Computed values

| Formula | System | Theory | Average Bader charge of Ce [e] | Average Bader charge of Hf [e] | Average Bader charge of O [e] |
|---|---|---|---|---|---|
| antipolar orthorhombic (Pbca) HfO2 doped with 6.25 cat.% Ce | in-plane lattice fixed to the polar phase's (001) plane at +2% biaxial strain, most stable orientation of this phase, one Hf30Ce2O64 special quasirandom structure | r2SCAN+rVV10 | 2.41 | 2.73 | -1.36 |